First-principles data

a pair of neutral Si and Ca atoms in vacuum (energies in the center-of-mass system, collision at zero impact parameter, lowest state found) was studied in scalar-relativistic Hartree-Fock (remark: not checked against measurements), where its distance of closest approach (at 1000 eV) equals 0.4337 Å and its distance of closest approach (at 3000 eV) equals 0.2734 Å.

a pair of neutral Tc and Sb atoms in vacuum (energies in the center-of-mass system, collision at zero impact parameter, lowest state found) was studied in scalar-relativistic Hartree-Fock (remark: not checked against measurements), where its distance of closest approach (at 1 eV) equals 2.305 Å, its distance of closest approach (at 3 eV) equals 2.104 Å, its distance of closest approach (at 10 eV) equals 1.830 Å, its distance of closest approach (at 30 eV) equals 1.549 Å, its distance of closest approach (at 100 eV) equals 1.239 Å and its distance of closest approach (at 300 eV) equals 0.963 Å.

Within scalar-relativistic r2SCAN, a pair of neutral Nb and Bi atoms in vacuum (energies in the center-of-mass system, collision at zero impact parameter, lowest state found) (remark: not checked against measurements; lacks spin-orbit coupling, which matters here) is found to have a distance of closest approach (at 1 eV) of 2.102 Å, a distance of closest approach (at 3 eV) of 2.012 Å, a distance of closest approach (at 10 eV) of 1.818 Å, a distance of closest approach (at 30 eV) of 1.578 Å, a distance of closest approach (at 100 eV) of 1.275 Å and a distance of closest approach (at 300 eV) of 1.001 Å.

Within scalar-relativistic ωB97M-V, a pair of neutral Li and Be atoms in vacuum (energies in the center-of-mass system, collision at zero impact parameter, lowest state found) (remark: not checked against measurements) is found to have a distance of closest approach (at 1000 eV) of 0.1049 Å.

a pair of neutral Be and Ge atoms in vacuum (energies in the center-of-mass system, collision at zero impact parameter, lowest state found) was studied in scalar-relativistic CCSD(T) (remark: not checked against measurements), where its distance of closest approach (at 1000 eV) equals 0.3066 Å and its distance of closest approach (at 3000 eV) equals 0.1855 Å.

Within scalar-relativistic PBE0, a pair of neutral Xe and Hf atoms in vacuum (energies in the center-of-mass system, collision at zero impact parameter, lowest state found) (remark: not checked against measurements) is found to have a distance of closest approach (at 300 eV) of 1.006 Å, a distance of closest approach (at 1000 eV) of 0.747 Å and a distance of closest approach (at 3000 eV) of 0.551 Å.

an isolated pair of neutral O and Te atoms (lowest electronic state found, head-on collision, by centre-of-mass energy) was studied in scalar-relativistic CCSD(T) (remark: not checked against measurements), where its distance of closest approach (at 1000 eV) equals 0.473 Å and its distance of closest approach (at 3000 eV) equals 0.3054 Å.

a pair of neutral P and Pb atoms in vacuum (energies in the center-of-mass system, collision at zero impact parameter, lowest state found) was studied in scalar-relativistic ωB97M-V (remark: not checked against measurements), where its distance of closest approach (at 300 eV) equals 0.846 Å, its distance of closest approach (at 1000 eV) equals 0.603 Å and its distance of closest approach (at 3000 eV) equals 0.4201 Å.

an isolated pair of neutral Sc and Ni atoms (lowest electronic state found, head-on collision, by centre-of-mass energy) was studied in scalar-relativistic MP2 (remark: not checked against measurements), where its distance of closest approach (at 100 eV) equals 0.898 Å, its distance of closest approach (at 300 eV) equals 0.697 Å, its distance of closest approach (at 1000 eV) equals 0.510 Å and its distance of closest approach (at 3000 eV) equals 0.3444 Å.

Within scalar-relativistic ωB97M-V, an isolated neutral Xe–Xe atom pair (energies in the center-of-mass system, collision at zero impact parameter, lowest state found) (remark: the same calculation in r2SCAN missed its lab check on noble gases' repulsion below 80 eV) is found to have a distance of closest approach (at 1000 eV) of 0.757 Å and a distance of closest approach (at 3000 eV) of 0.540 Å.

an isolated pair of neutral Se and Nb atoms (lowest electronic state found, head-on collision, by centre-of-mass energy) was studied in scalar-relativistic MP2 (remark: not checked against measurements), where its distance of closest approach (at 3000 eV) equals 0.4481 Å.

an isolated neutral Sr–Sr atom pair (energies in the center-of-mass system, collision at zero impact parameter, lowest state found) was studied in scalar-relativistic CCSD(T) (remark: not checked against measurements), where its distance of closest approach (at 1 eV) equals 3.286 Å, its distance of closest approach (at 3 eV) equals 2.641 Å, its distance of closest approach (at 10 eV) equals 1.974 Å, its distance of closest approach (at 30 eV) equals 1.578 Å, its distance of closest approach (at 100 eV) equals 1.208 Å and its distance of closest approach (at 300 eV) equals 0.908 Å.

Within scalar-relativistic ωB97M-V, a pair of neutral He and Xe atoms in vacuum (energies in the center-of-mass system, collision at zero impact parameter, lowest state found) (remark: the same calculation in r2SCAN missed its lab check on noble gases' repulsion below 80 eV) is found to have a distance of closest approach (at 1 eV) of 2.147 Å, a distance of closest approach (at 3 eV) of 1.808 Å, a distance of closest approach (at 10 eV) of 1.404 Å, a distance of closest approach (at 30 eV) of 1.030 Å, a distance of closest approach (at 100 eV) of 0.717 Å and a distance of closest approach (at 300 eV) of 0.4853 Å.

Within scalar-relativistic ωB97M-V, a pair of neutral Mn and Lu atoms in vacuum (energies in the center-of-mass system, collision at zero impact parameter, lowest state found) (remark: not checked against measurements) is found to have a distance of closest approach (at 1 eV) of 2.085 Å, a distance of closest approach (at 3 eV) of 1.807 Å, a distance of closest approach (at 10 eV) of 1.514 Å, a distance of closest approach (at 30 eV) of 1.277 Å, a distance of closest approach (at 100 eV) of 1.035 Å and a distance of closest approach (at 300 eV) of 0.831 Å.

a pair of neutral N and Nb atoms in vacuum (energies in the center-of-mass system, collision at zero impact parameter, lowest state found) was studied in scalar-relativistic LDA (remark: not checked against measurements), where its distance of closest approach (at 1 eV) equals 1.239 Å, its distance of closest approach (at 3 eV) equals 1.209 Å, its distance of closest approach (at 10 eV) equals 1.131 Å, its distance of closest approach (at 30 eV) equals 1.001 Å, its distance of closest approach (at 100 eV) equals 0.815 Å and its distance of closest approach (at 300 eV) equals 0.624 Å.

Within scalar-relativistic ωB97M-V, a pair of neutral As and Te atoms in vacuum (energies in the center-of-mass system, collision at zero impact parameter, lowest state found) (remark: not checked against measurements) is found to have a distance of closest approach (at 1 eV) of 1.889 Å, a distance of closest approach (at 3 eV) of 1.817 Å, a distance of closest approach (at 10 eV) of 1.658 Å, a distance of closest approach (at 30 eV) of 1.441 Å, a distance of closest approach (at 100 eV) of 1.156 Å and a distance of closest approach (at 300 eV) of 0.909 Å.

Within scalar-relativistic PBE0, a pair of neutral Sr and Y atoms in vacuum (energies in the center-of-mass system, collision at zero impact parameter, lowest state found) (remark: not checked against measurements) is found to have a distance of closest approach (at 1000 eV) of 0.640 Å and a distance of closest approach (at 3000 eV) of 0.459 Å.

Within scalar-relativistic CCSD(T), a pair of neutral He and Fe atoms in vacuum (energies in the center-of-mass system, collision at zero impact parameter, lowest state found) (remark: not checked against measurements) is found to have a distance of closest approach (at 1 eV) of 1.804 Å, a distance of closest approach (at 3 eV) of 1.340 Å, a distance of closest approach (at 10 eV) of 1.005 Å, a distance of closest approach (at 30 eV) of 0.770 Å, a distance of closest approach (at 100 eV) of 0.533 Å and a distance of closest approach (at 300 eV) of 0.3634 Å.

Within scalar-relativistic MP2, an isolated pair of neutral Ca and Mo atoms (lowest electronic state found, head-on collision, by centre-of-mass energy) (remark: not checked against measurements) is found to have a distance of closest approach (at 10 eV) of 1.554 Å, a distance of closest approach (at 30 eV) of 1.318 Å, a distance of closest approach (at 100 eV) of 1.041 Å, a distance of closest approach (at 300 eV) of 0.808 Å, a distance of closest approach (at 1000 eV) of 0.571 Å and a distance of closest approach (at 3000 eV) of 0.3908 Å.

Within scalar-relativistic MP2, a pair of neutral Ba and Ir atoms in vacuum (energies in the center-of-mass system, collision at zero impact parameter, lowest state found) (remark: not checked against measurements; less sure, as one determinant describes the pair poorly) is found to have a distance of closest approach (at 1000 eV) of 0.771 Å and a distance of closest approach (at 3000 eV) of 0.569 Å.

Within scalar-relativistic MP2, a pair of neutral Na and Bi atoms in vacuum (energies in the center-of-mass system, collision at zero impact parameter, lowest state found) (remark: not checked against measurements; less sure, as one determinant describes the pair poorly) is found to have a distance of closest approach (at 300 eV) of 0.799 Å.

Within scalar-relativistic MP2, a pair of neutral Nb and Xe atoms in vacuum (energies in the center-of-mass system, collision at zero impact parameter, lowest state found) (remark: not checked against measurements) is found to have a distance of closest approach (at 1000 eV) of 0.711 Å and a distance of closest approach (at 3000 eV) of 0.508 Å.

Within scalar-relativistic r2SCAN, a pair of neutral Nb and Te atoms in vacuum (energies in the center-of-mass system, collision at zero impact parameter, lowest state found) (remark: not checked against measurements) is found to have a distance of closest approach (at 1 eV) of 1.965 Å, a distance of closest approach (at 3 eV) of 1.899 Å, a distance of closest approach (at 10 eV) of 1.748 Å, a distance of closest approach (at 30 eV) of 1.534 Å, a distance of closest approach (at 100 eV) of 1.236 Å and a distance of closest approach (at 300 eV) of 0.959 Å.

a pair of neutral Hf and Au atoms in vacuum (energies in the center-of-mass system, collision at zero impact parameter, lowest state found) was studied in scalar-relativistic MP2 (remark: not checked against measurements; lacks spin-orbit coupling, which matters here; less sure, as one determinant describes the pair poorly), where its distance of closest approach (at 30 eV) equals 1.481 Å.